Formula, Symmetry, System, Method, Remark, Result
ScTiSi, -, "(001)-oriented film, thickness t ≈ 7 Å (ordered-cell indices), Zr substitution at the outermost Sc sites", LDA, doubtful, DOS within ~0.2 eV of E_F 1.214 states/eV per atom
RuIr2Co, I4/mmm, -, vdW-DF2, "doubtful: the cells may be in different spin or electronic states, so their differences needn't come from the stated change", largest on-site spin moment 0.000 μB